Simulation summary

* 2H-WSe<sub>2</sub>, Cl<sub>Se</sub>-H<sub>i</sub>, 2H polytype, experimental lattice constants, charge state 0: r²SCAN (remark: such values missed their lab check, which had only other elements) initial-state W 4f binding-energy shift from the perfect crystal (one atom 2.5 Å from the defect's centre, the lower in value of 2 sorts there) -0.64 eV, initial-state W 4f binding-energy shift from the perfect crystal (mean over 2 atoms 2.5 Å from the defect's centre, the higher in value of 2 sorts there) 0.25 eV, initial-state Se 3d binding-energy shift from the perfect crystal (mean over 3 atoms 3.1 Å from the defect's centre) -0.04 eV, initial-state Se 3d binding-energy shift from the perfect crystal (mean over 2 atoms 3.3 Å from the defect's centre) 0.02 eV, initial-state Se 3d binding-energy shift from the perfect crystal (mean over 2 atoms 3.6 Å from the defect's centre) 0.05 eV, initial-state Se 3d binding-energy shift from the perfect crystal (mean over 2 atoms 3.9 Å from the defect's centre) -0.01 eV
* 2H-WS<sub>2</sub> (#194), N<sub>S</sub>-N<sub>S</sub>, 2H polytype, experimental lattice constants, charge state 0: r²SCAN (remark: such values missed their lab check, which had only other elements) initial-state W 4f binding-energy shift from the perfect crystal (one atom 1.3 Å from the defect's centre) 0.12 eV, initial-state W 4f binding-energy shift from the perfect crystal (mean over 2 atoms 2.6 Å from the defect's centre) -0.07 eV, initial-state S 2p binding-energy shift from the perfect crystal (one atom 2.7 Å from the defect's centre, the lower in value of 2 sorts there) -0.24 eV, initial-state S 2p binding-energy shift from the perfect crystal (one atom 2.7 Å from the defect's centre, the higher in value of 2 sorts there) -0.09 eV, initial-state S 2p binding-energy shift from the perfect crystal (mean over 2 atoms 3.1 Å from the defect's centre) -0.24 eV, initial-state W 4f binding-energy shift from the perfect crystal (mean over 2 atoms 3.3 Å from the defect's centre) 0.03 eV